DFT results

At the rev-vdW-DF2 level, SiCl3I adsorbed on Si-terminated C49-TiSi2(021) (axes a < c < b) shows a zero-point energy change on adsorption of 0.02 eV, a net Bader charge on the adsorbate of -0.04 e, a work function change on adsorption (one adsorbate per 1.36 nm²) of -0.03 eV and a highest harmonic wavenumber of the adsorbate of 576 cm-1.
According to rev-vdW-DF2, CH<sub>3</sub>OH_ads on molybdenum (110) has a zero-point energy change on adsorption of 0.04 eV, a net Bader charge on the adsorbate of -0.03 e, a work function change on adsorption (one adsorbate per 1.12 nm²) of -0.70 eV and a highest harmonic wavenumber of the adsorbate of 3502 cm-1.
At the rev-vdW-DF2 level, SiO_ads on ruthenium (10-15) shows a zero-point energy change on adsorption of 0.05 eV, a net Bader charge on the adsorbate of -0.07 e, a work function change on adsorption (one adsorbate per 1.35 nm²) of 0.09 eV and a highest harmonic wavenumber of the adsorbate of 775 cm-1.